Calculated properties

VNiGa in I4mm, neutral antisite vanadium on the Ni sublattice, pure-element reservoirs, 27-atom supercell | GGA-PBEsol | formation energy 1.1 eV
Hf4Ru5Zn in P4/mmm, neutral antisite Ru on the Zn sublattice, pure-element reservoirs, 40-atom supercell | PET-OMat-S (machine-learned potential) | formation energy 1.2 eV
NaMg2AlS4 in I-42m, neutral Na vacancy, 64-atom cell, from the pure elements | BEEF-vdW (remark: doubtful: it includes the strain energy of another functional's geometry) | formation energy 3.5 eV
TiSn2TaSe8 in C2/m, neutral antisite Sn on the Se sublattice (site 3 of 4), pure-element reservoirs, 24-atom supercell | r2SCAN+SOC (remark: doubtful: it includes the strain energy of another functional's geometry) | formation energy 1.6 eV
Ge15C in P1, neutral F interstitial, 32-atom cell, C-rich growth conditions | r²SCAN | formation energy -1.6 eV
InAl2As2Sb in P3m1, neutral Sb vacancy (next to 1 Al and 3 In), pure-element reservoirs, 48-atom supercell | SCAN+rVV10 (remark: doubtful: it includes the strain energy of another functional's geometry) | formation energy 0.8 eV
Hg3Zn3S2Se4 in P3m1, neutral Hg-on-Zn antisite (site 3 of 3), 48-atom cell, from the pure elements | r²SCAN | formation energy 1.3 eV
Ti9ZnIn2 in P4/mmm, neutral Ti vacancy (site 2 of 4), pure-element reservoirs, 24-atom supercell | PET-OMAD-S (machine-learned potential) | formation energy 1.8 eV
Zr3AlO in Cmcm, neutral Al interstitial, pure-element reservoirs, 30-atom supercell | r²SCAN | formation energy 3.5 eV
PdCo7Si2Ge2 in Pm, neutral Co vacancy (site 5 of 7), pure-element reservoirs, 24-atom supercell | GGA-PBEsol | formation energy 1.4 eV
In2GaAl3Sb6 in P1, neutral Sb vacancy (site 1 of 3), pure-element reservoirs, 36-atom supercell | BEEF-vdW (remark: doubtful: it includes the strain energy of another functional's geometry) | formation energy 2.0 eV
K2ThAu2Te4 in C2/m, neutral Th vacancy, pure-element reservoirs, 36-atom supercell | HSE (remark: doubtful: it includes the strain energy of another functional's geometry) | formation energy 7.2 eV
Co2In3 in P-3m1, neutral In vacancy (11-fold site), 30-atom cell, In-rich | HSE (remark: doubtful: it includes the strain energy of another functional's geometry) | formation energy -1.2 eV
HfPd14Ag in P4/mmm, neutral Pd vacancy (site 5 of 5), pure-element reservoirs, 32-atom supercell | GGA-PBEsol | formation energy 1.6 eV
double perovskite CaHe2ZrF6, neutral He vacancy, pure-element reservoirs, 40-atom supercell | DFT-LDA (remark: doubtful: it includes the strain energy of another functional's geometry) | formation energy 0.0 eV
Sc2PbHfO6 in R3, neutral O vacancy (site 2 of 2), pure-element reservoirs, 40-atom supercell | r²SCAN | formation energy 6.4 eV
Al4PSb3 in R3m, neutral P vacancy, pure-element reservoirs, 32-atom supercell | r²SCAN | formation energy 3.7 eV
SrRuCuO5 in C2/c, neutral Cu vacancy, pure-element reservoirs, 32-atom supercell | optPBE-vdW (remark: doubtful: it includes the strain energy of another functional's geometry) | formation energy 1.9 eV
MgPd5Ga in P4/mmm, neutral antisite Mg on the Pd sublattice (12-fold site), pure-element reservoirs, 28-atom supercell | mBEEF (remark: doubtful: it includes the strain energy of another functional's geometry) | formation energy -1.6 eV
SrGd2Al2O7 in I4/mmm, neutral Sr vacancy, pure-element reservoirs, 48-atom supercell | GGA-PBEsol | formation energy 8.6 eV
La2HfZrPt2 in C2/c, neutral Ne interstitial, 24-atom cell, from the pure elements | r2SCAN+SOC (remark: doubtful: it includes the strain energy of another functional's geometry) | formation energy 1.9 eV
potassium hexafluoroiridate(IV) in P-3m1, neutral antisite Ir on the K sublattice, pure-element reservoirs, 27-atom supercell | GGA-PBEsol | formation energy 7.7 eV
Rh2Ni5Al7 in P2/m, neutral Al vacancy (site 4 of 4), pure-element reservoirs, 28-atom supercell | GGA-PBEsol | formation energy 2.7 eV
cubic LaMn7O12, neutral Mn vacancy (4-fold site), pure-element reservoirs, 40-atom supercell | GGA-PBEsol | formation energy 2.0 eV